{"formula": "ordered Ga0.125Al0.875P", "sg": "Pm", "case": "uniaxial strain ε = +2% along [010]", "xc": "GFN1-xTB (tight binding)", "strain-induced change in total energy [meV atom⁻¹]": 2.611, "uniaxial stress (tension positive) [GPa]": 1.874}
{"formula": "YGaAl2N4", "sg": "Cm", "xc": "r2SCAN+rVV10", "reciprocal of the direction-averaged inverse hole effective mass [mₑ]": 1.659}
{"formula": "Hf3ZrN4", "sg": "C2/m", "xc": "PET-OMat-S (machine-learned potential)", "cell volume per atom [Å³ per atom]": 11.8}
{"formula": "Cd3SSeTe", "sg": "P3m1", "case": "(0001) in-plane biaxial strain of +3%, no out-of-plane cell relaxation", "xc": "Stillinger-Weber (force field)", "strain-induced change in total energy [meV atom⁻¹]": 18.37, "half-trace of the in-plane stress tensor (compression negative) [GPa]": 3.300}